perovskite BaZrO₃ with 1 Y_Zr and 1 Ta_Zr substitutions in 8 formula units, most stable ordering identified (P4/m), optimized at zero stress by DFT (PBEsol) (remark: not checked against measurements; its force constants are noisier than usual) -> minimum Γ-point optical phonon wavenumber (40-atom cell, without LO/TO splitting) 43 cm-1, highest Γ-point optical phonon frequency (40-atom cell, without LO-TO splitting) 800 cm-1